DFT results

the gas-phase insertion MoHCp(CO)3 + SiCl2 → Mo(SiHCl2)Cp(CO)3 was studied in ωB97X-D3(BJ), where its change in entropy from reactants to products at 298 K and 1 bar equals -186.7 J/(mol K) and its ZPE contribution to the enthalpy of reaction equals 11.0 kJ/mol.
Within RPBE//r2SCAN+rVV10, the reaction O-Co(C5H5)* + NH3 → O-Co(NH2)* + CpH (co-reactant's ligand exchange; following O-H* + CoCp2 → O-Co(C5H5)* + CpH; the grafted Co is bonded to one O and one OH of the surface) on α-cristobalite SiO2(101) with 4.9 single silanols per nm² (1.63 nm² cell) (remark: not checked against measurements; its electronic state is in doubt; the reference surface isn't in its lowest form) is found to have a binding energy before reaction (negative if bound) of -0.99 eV, a reaction energy after desorption of the gaseous product, relative to the separated reactants of 0.82 eV, a reaction energy at the most stable site found, from separated reactants to separated products of 0.73 eV and an E(adsorbed products) − E(separated reactants), before desorption of 0.34 eV.
Within r2SCAN on HSE06 geometries, a defect pair of N replacing O and B replacing Mg (NO–BMg) in periclase (magnesium oxide) (charge +1, spin 1/2, about Cs symmetry, nucleus: O with 6 Mg at 2.00 to 2.14 Å, 3.18 Å from the atom with the most spin, mean of 2 alike) (remark: this charge is never the stable one; in a test radical the isotropic part was over 25% off the all-electron value) is found to have an isotropic hyperfine interaction with the oxygen-17 nucleus of 0.12 MHz and an A_dip(¹⁷O) (A∥ = A_iso + 2A_dip) of -0.94 MHz.
S substituting for Cu at the metastable form of the coincidence interface of Al-terminated θ-CuAl2(001) with Ta-terminated WC-type TaN(0001) (one solute atom per 1.08 nm², matched at 3:15 surface cells, rotated by 15°, TaN strained by 0.1% and -3.7%) was studied in RPBE (remark: not checked against measurements; an idealized interface, with no sites tried inside the TaN; the clean interface may be only metastable), where its segregation energy from its most stable form, off the lattice sites beside an empty Cu site, in bulk CuAl2 (negative if bound) (most stable site) equals -1.48 eV.
Within harmonic transition-state theory on r2SCAN+rVV10//rev-vdW-DF2, the reaction Si3H8* → SiH3SiH2SiH2* + H* on Si-terminated tetragonal MoSi2(112) precovered with 4.0 PF3 per nm² (surface cell area 1.24 nm²) (remark: the same calculation in rev-vdW-DF2 missed its lab check on clean surfaces' barriers; the surface itself rearranges; the layer rearranges into a lower form than its reference; an adsorbed state may be short-lived; the layer has a lower arrangement that the search missed; counts from the reactant's rearranged layer; the top may be too high, as its layer is in a higher form than the reactant's; the search may have missed a lower arrangement of the layer) is found to have a lg(k_fwd/s⁻¹) at 200 °C of 8.3, a lg(k_fwd/s⁻¹) at 300 °C of 8.9 and a lg(k_fwd/s⁻¹) at 400 °C of 9.4.
Within DD-RSH-CAM, O in an interstitial position (O_i) in AlGaSb2 (space group P-4m2) (ordered alloy) (remark: a lower state may be missing; this method missed its lab check) is found to have a maximum stable charge state, q_max of 0.00 e and a lowest stable charge state q of -2 e.
An ordered monolayer of the thiol C6H6S (R-SH → RS* + ½ H2, R = phenyl) on Ir(111) (clean surface) (5.24 molecules per square nanometre, with 2 in the computational cell) was studied in rev-vdW-DF2 (remark: not checked against measurements; a thicker slab probably binds a little more strongly), where its monolayer formation energy per molecule from the uncoated substrate and the vapor (negative values favorable) equals -1.59 eV and its reaction energy per unit area relative to the uncoated surface and gas-phase molecules (negative = favorable) equals -8.3 eV/nm².
An O atom (of a hydroxyl; neighbours Ga at 1.86 Å (which has 4 O), In at 2.11 Å (6 O); H at 0.986 Å; 0.99 Å from the defect) at interstitial H (charge -1; as a hydroxyl; nearest metals Ga at 2.2 Å, Ga at 2.4 Å, In at 2.7 Å, In at 3.0 Å and Ga at 3.2 Å) in non-crystalline In-Ga oxide of metal composition In:Ga = 1:5 was studied in HSE06 ΔSCF on r2SCAN geometries (remark: a learned potential made the glass; metals trap two of the electrons, and in HSE06 such forms are almost never as stable as charge +1; includes a lasting rearrangement of the glass; without the cell's charged background, about 0.2 eV higher per unit of positive charge), where its O 1s chemical shift in binding energy, referenced to the average of all O sites in the defect-free film equals 0.66 eV.
The reaction NiCl2(PMe3)* + 2 H* (on O) → Ni vacancy holding 2 H + NiCl2(PMe3)(g) at a top Ni atom (originally bonded to 5 O) on clean NiO(100) slab (1.38 nm² surface cell) was studied in rev-vdW-DF2//r2SCAN+rVV10 (remark: not checked against measurements; a structure isn't fully relaxed; another spin state is close in energy), where its desorption energy of the volatile etch product equals 2.21 eV.
Within r2SCAN on HSE06 geometries, Ga on Si's site next to interstitial H in zinc-blende SiGe (space group F-43m) (an ordered alloy, charge -1, spin 1/2, about Cs symmetry, nucleus: Si with 4 Ge at 2.39 to 2.40 Å, 8.23 Å from the atom with the most spin, mean of 2 alike) (remark: this charge is never the stable one; probably depends on the cell's size; the isotropic part lacks core polarization) is found to have a ²⁹Si Fermi contact term of -26.6 MHz and an axial component b of the ²⁹Si hyperfine tensor (A∥ = a + 2b) of -1.25 MHz.
Within DFT-r2SCAN, barium-doped Hf0.5Zr0.5O2 in the polar Pca2_1 phase, Ba on 3.12% of cation sites with compensating V_O on 1.56% of O sites (epitaxial constraint: polar phase (111), biaxial strain -2%, orientation of lowest energy for this phase, 1 SQS, Zr16Hf15BaO63) (remark: not checked against measurements) is found to have a total energy relative to the ferroelectric orthorhombic (Pca2_1) film of 0.0 meV per formula unit.
Within DD-PBE0, molecular O2 at an interstitial site in a-In-Zn-O (In:Zn atomic ratio 1:1) (at a site beside a void where it rests at charge 0 as a triplet O2 molecule, with O bonded to no metal, and O bonded to In at 2.41 Å, In at 2.62 Å) (remark: a learned potential made the glass; not checked against measurements, and a related check on crystals missed; one site in one model) is found to have an effective correlation energy U_eff of 0.90 eV.
An added Cd atom in Ti2CN (space group I41/amd) (ordered alloy, N-site substitution by the kick-out mechanism) was studied in DFT-r2SCAN, where its Cd Bader charge equals -0.11 e, its μ(Cd) equals 0 Bohr magnetons, its Ω_rel equals 27.4 Å^3, its shortest Cd-N interatomic distance equals 2.11 angstrom and its shortest Cd-Ti interatomic distance equals 2.41 angstrom.
Hf-site Al near the a-HfO2/a-Al2O3 interface (at a depth of 2.2 Å in amorphous HfO2 from interface 2, 6-fold coordinated by O) was studied in DFT-HSE06 (remark: one site in one model; a metastable level; not converged with the cell's size; this method missed its lab check; includes rebonding), where its Franck–Condon (vertical) transition level from charge 0 to -1, above Ev of a-HfO2 equals 3.17 eV, its reorganization energy in the final charge state, q = 0 → -1 equals 1.83 eV, its Franck–Condon (vertical) transition level from charge -1 to 0, above Ev of a-HfO2 equals -0.06 eV, its reorganization energy in the final charge state, q = -1 → 0 equals 1.40 eV and its 1D configuration coordinate offset ΔQ, charge states 0/-1 equals 6.3 amu^½ Å.
Ag replacing Hf (AgHf) in HZO (space group Pc) (polar orthorhombic phase, Hf and Zr in alternate (001) planes, charge 0, spin 1/2, about C1 symmetry, nucleus: Zr with 7 O at 2.02 to 2.27 Å, 2.1 Å from the atom with the most spin) was studied in r2SCAN on HSE06 geometries (remark: not checked against measurements; the sign means little, as η is near 1), where its quadrupolar coupling constant of ⁹¹Zr equals -29.8 MHz.
silicon carbide (space group P63mc) (wurtzite-type, stretched along [0001] with transverse and shear stresses relaxed to zero) was studied in HSE06 on r2SCAN geometries (remark: the same calculation in r2SCAN missed its lab check), where its theoretical tensile strength (estimated at the strain of the r2SCAN stress peak) equals 51.1 GPa.
A Ga atom (bonded to 4 O; 2.29 Å from the defect) at an O vacancy (charge +2; the missing O was bonded to 2 In, 1 Ga and 1 Zn; nearest metals Zn at 2.2 Å, Ga at 2.3 Å, In at 2.5 Å, In at 2.5 Å and Ga at 3.2 Å) in a-In–Ga–Zn–O with cation ratio In:Ga:Zn = 4:1:1 was studied in LAK on r2SCAN geometries (remark: such values missed their lab check; a learned potential made the glass; includes a lasting rearrangement of the glass), where its ⁷¹Ga C_Q equals 16.9 MHz.
an O vacancy near the interface of Al2O3 on Si(001) (1.0 Å into the amorphous Al2O3 from interface 2, the lower (001) face of Si against Al2O3, at a site bonded to 2 Al + 1 Si) was studied in HISS (remark: one site in one model; one charge is only metastable; a nearby site is lower; a lower state of another sort isn't counted; a lower structure may be missing; the same calculation in HSE06 missed its lab check), where its ε(+2/0) − E_VBM, Si equals -0.26 eV.
NiAl (CsCl-type) Σ9[1-10](221) STGB with Ru on Al sites (solute coverage 4.06 atoms/nm²) was studied in DFT-r2SCAN (remark: a lower structure may exist), where its nearest-neighbor Ru-Ni distance (shortest) equals 2.51 angstrom, its nearest-neighbor Ru-Al distance (shortest) equals 2.51 angstrom, its ruthenium solute charge by Bader partitioning equals -1.48 e and its normal expansion relative to the clean grain boundary equals -0.15 angstrom.
Within DFT-r2SCAN, an In atom (bonded to 6 O; 3.16 Å from the defect) at interstitial H (charge +1; as a hydroxyl; nearest metals In at 2.4 Å, Zn at 2.5 Å, In at 2.6 Å, In at 2.7 Å and In at 3.0 Å) in a-In–Ga–Zn–O with cation ratio In:Ga:Zn = 5:1:6 (remark: such values missed their lab check, which had only other elements; a learned potential made the glass; the sign means little, as η is near 1) is found to have a ¹¹⁵In NQCC (C_Q) of -127 MHz and an EFG asymmetry parameter η of 0.95.
Within rev-vdW-DF2, the band of the Mo-Cl stretch of Cl bonded to Mo (mixed with the skeletal bend at Mo bonded to Cl and three O; one mode per cell) at the reacting site after the step O-H* + MoO2Cl2 → O-MoO2Cl* + HCl on hydroxylated bixbyite Y2O3(111) surface with 3.1 bridging OH/nm² (cell area 1.9 nm²) (remark: not checked against measurements; the product may have lower forms) is found to have an IR intensity per cell with the field normal to the surface of 64 km/mol.
Within rev-vdW-DF2 with HSE06 band edges, S on Se's site in rhombohedral Bi2Se3 (space group R-3m) (on the 3a site with 6 Bi neighbours at a mean 3.07 Å, with the pure elements as reservoirs) (remark: not checked against measurements) is found to have a defect formation energy E^f for a mid-gap Fermi level of -0.03 eV and a favoured charge state with the Fermi energy at the middle of the band gap of 0.00 e.
An O atom (bonded to 2 In and 2 Zn; 2.88 Å from the defect) at an O vacancy holding one H (charge -1; as H on metal; the missing O was bonded to 3 In; nearest metals In at 1.8 Å, In at 2.0 Å, In at 3.0 Å, In at 3.5 Å and Zn at 3.5 Å) in non-crystalline In-Zn oxide of metal composition In:Zn = 2:1 was studied in HSE06 on r2SCAN geometries (remark: such values missed their lab check; a learned potential made the glass; it may ionize in a larger cell; metals trap two of the electrons, and in HSE06 such forms are almost never as stable as charge +1; includes a lasting rearrangement of the glass; the sign means little, as η is near 1), where its nuclear quadrupole coupling constant C_Q of ¹⁷O equals -2.42 MHz.
Mn on Ga's site next to interstitial Be in wurtzite GaN (space group P63mc) (charge +2, spin 2, about Cs symmetry, nucleus: Ga with 4 N at 1.94 to 1.98 Å, 3.22 Å from the atom with the most spin) was studied in PBEsol on HSE06 geometries, where its ⁶⁹Ga nuclear quadrupole coupling eQV_zz/h equals 7.89 MHz and its ∫(ρ↑ − ρ↓) dV over the atom's Voronoi cell equals 0.010 electrons.